{"compound": "V5Se4", "space_group": "I4/m", "method": "DFT-LDA", "average DOS within approximately ±0.2 eV of the Fermi level [states/eV per atom]": 0.769}
{"compound": "V3C", "system": "(100)-oriented film, slab thickness of about 8 Å", "method": "GAM", "average DOS within approximately ±0.2 eV of the Fermi level [states/eV per atom]": 0.810, "spin polarization near the Fermi level [%]": -9.09, "highest spin moment of any atom [μ_B]": 1.346}
{"compound": "VW2GeSi5", "space_group": "Fmm2", "system": "(100)-oriented surface, thickness t = 4.5 Å", "method": "r2SCAN meta-GGA", "average DOS within approximately ±0.2 eV of the Fermi level [states/eV per atom]": 0.563}
{"compound": "Pd2B", "space_group": "Pnnm", "system": "(010)-oriented surface, thickness t = 5.1 Å", "method": "optB88-vdW", "remark": "doubtful", "average DOS within approximately ±0.2 eV of the Fermi level [states/eV per atom]": 0.488}
{"compound": "V4Mo", "space_group": "R-3m", "system": "(0001)-oriented surface, thickness t = 8.7 Å", "method": "r2SCAN+SOC", "average DOS within approximately ±0.2 eV of the Fermi level [states/eV per atom]": 1.331}
{"compound": "ordered GaAs0.5Sb0.5", "space_group": "P21", "method": "HISS+SOC", "average DOS within approximately ±0.2 eV of the Fermi level [states/eV per atom]": 0.321}
{"compound": "ScPdGa", "system": "(001)-oriented film, approximately 8 Å thick, with Si on the outermost Ga sites", "method": "DFT (PBEsol)", "average DOS within approximately ±0.2 eV of the Fermi level [states/eV per atom]": 0.574}
{"compound": "BaLaAu4", "space_group": "P6/mmm", "system": "(11-20)-oriented surface, thickness t = 4.8 Å", "method": "DFT (PBEsol)", "remark": "doubtful", "average DOS within approximately ±0.2 eV of the Fermi level [states/eV per atom]": 0.451}
{"compound": "Mo3Al2C", "space_group": "P4132", "system": "(001)-oriented surface, thickness t = 3.4 Å", "method": "r2SCAN meta-GGA", "average DOS within approximately ±0.2 eV of the Fermi level [states/eV per atom]": 0.761}
{"compound": "L12 TiAl3", "space_group": "Pm-3m", "system": "(111) surface, 11.4 Å film", "method": "LDA (VWN)", "average DOS within approximately ±0.2 eV of the Fermi level [states/eV per atom]": 0.397}
{"compound": "FePt2Ni6", "space_group": "C2/m", "system": "(100)-oriented surface, thickness t = 7.7 Å", "method": "HSE06 hybrid DFT", "average DOS within approximately ±0.2 eV of the Fermi level [states/eV per atom]": 0.283, "spin polarization near the Fermi level [%]": -20.25, "highest spin moment of any atom [μ_B]": 3.427}
{"compound": "Ti2WAl", "space_group": "Fm-3m", "system": "(110)-oriented surface, thickness t = 6.7 Å", "method": "r2SCAN meta-GGA", "remark": "doubtful: the average over energy may be far from the value at the Fermi level itself, and can even change the other way", "average DOS within approximately ±0.2 eV of the Fermi level [states/eV per atom]": 1.023}
{"compound": "MoNi2Si3", "space_group": "R3m", "system": "(11-20)-oriented surface, thickness t = 7.5 Å", "method": "DFT (PBEsol)", "average DOS within approximately ±0.2 eV of the Fermi level [states/eV per atom]": 0.698}
{"compound": "La2Ir2Ni", "space_group": "Immm", "system": "(100) surface, 4.3 Å film", "method": "HSE06 hybrid DFT", "average DOS within approximately ±0.2 eV of the Fermi level [states/eV per atom]": 0.573}
{"compound": "Sc7Rh2Se2", "space_group": "Imm2", "system": "(010) surface, 7.0 Å film", "method": "DFT (PBEsol)", "average DOS within approximately ±0.2 eV of the Fermi level [states/eV per atom]": 1.208}
{"compound": "Ti3Nb3Ge2Si", "space_group": "P-62m", "system": "(10-10)-oriented surface, thickness t = 17.7 Å", "method": "DFT (PBEsol)", "average DOS within approximately ±0.2 eV of the Fermi level [states/eV per atom]": 0.682}
{"compound": "Zr5TaZn4", "space_group": "P4/mmm", "system": "(110) surface, 9.4 Å film", "method": "r2SCAN+D3(BJ)", "average DOS within approximately ±0.2 eV of the Fermi level [states/eV per atom]": 0.947}
{"compound": "HfZrAg", "space_group": "P4/mmm", "method": "DFT (PBEsol)", "average DOS within approximately ±0.2 eV of the Fermi level [states/eV per atom]": 0.517, "G_VRH [GPa]": 49.49, "polycrystalline Young's modulus (Hill) [GPa]": 130.4, "elastic modulus C11 [GPa]": 184.3, "elastic modulus C12 [GPa]": 64.11, "elastic modulus C13 [GPa]": 105.0}
{"compound": "Ag2Al", "space_group": "P21/m", "system": "(010)-oriented surface, thickness t = 10.4 Å", "method": "HSE06 hybrid DFT", "remark": "doubtful", "average DOS within approximately ±0.2 eV of the Fermi level [states/eV per atom]": 0.237}
{"compound": "TiNiCu2", "space_group": "P21/m", "system": "(010)-oriented surface, thickness t = 7.5 Å", "method": "HSE06 hybrid DFT", "average DOS within approximately ±0.2 eV of the Fermi level [states/eV per atom]": 0.443}
{"compound": "2H-Ag", "system": "(10-11)-oriented surface, thickness t = 8.8 Å", "method": "BLYP", "average DOS within approximately ±0.2 eV of the Fermi level [states/eV per atom]": 0.278}
{"compound": "BaRh2In5", "space_group": "Immm", "system": "(010)-oriented surface, thickness t = 15.6 Å", "method": "DFT (PBEsol)", "average DOS within approximately ±0.2 eV of the Fermi level [states/eV per atom]": 0.528}
{"compound": "Mn3Ni2", "space_group": "P4/mmm", "method": "AM05", "average DOS within approximately ±0.2 eV of the Fermi level [states/eV per atom]": 0.933, "spin polarization near the Fermi level [%]": -30.75, "highest spin moment of any atom [μ_B]": 3.541}
{"compound": "CrCo", "space_group": "Pmma", "method": "DFT-LDA", "average DOS within approximately ±0.2 eV of the Fermi level [states/eV per atom]": 1.063, "average Fermi velocity [10⁵ m/s]": 3.059}
{"compound": "beta-Cr2N", "space_group": "P-31m", "system": "(10-10) surface, 4.1 Å film", "method": "HSE06 hybrid DFT", "average DOS within approximately ±0.2 eV of the Fermi level [states/eV per atom]": 0.666}
{"compound": "Mg3Zr4", "system": "(101)-oriented film, approximately 9 Å thick, {771} in cubic notation, with cadmium replacing the outermost magnesium", "method": "DFT (PBEsol)", "average DOS within approximately ±0.2 eV of the Fermi level [states/eV per atom]": 1.092}
{"compound": "Sc8C2N3", "space_group": "C2/m", "system": "(110) surface, 16.6 Å film", "method": "r2SCAN meta-GGA", "average DOS within approximately ±0.2 eV of the Fermi level [states/eV per atom]": 0.620}
{"compound": "Ca2PtAu", "space_group": "Amm2", "method": "MVS", "average DOS within approximately ±0.2 eV of the Fermi level [states/eV per atom]": 0.342, "average Fermi velocity [10⁵ m/s]": 7.091}
{"compound": "PtPdIn", "space_group": "C2/m", "system": "(010)-oriented surface, thickness t = 6.2 Å", "method": "r2SCAN meta-GGA", "average DOS within approximately ±0.2 eV of the Fermi level [states/eV per atom]": 0.454}
{"compound": "RuIr5", "space_group": "Cmmm", "method": "r2SCAN meta-GGA", "average DOS within approximately ±0.2 eV of the Fermi level [states/eV per atom]": 0.833}
{"compound": "Y3PdZn2", "space_group": "P4/mmm", "system": "(110)-oriented surface, thickness t = 7.5 Å", "method": "r2SCAN meta-GGA", "remark": "doubtful", "average DOS within approximately ±0.2 eV of the Fermi level [states/eV per atom]": 0.902}
{"compound": "Sc4Pd2Al", "space_group": "R-3m", "system": "(0001)-oriented surface, thickness t = 14.7 Å", "method": "HSE06 hybrid DFT", "average DOS within approximately ±0.2 eV of the Fermi level [states/eV per atom]": 0.450}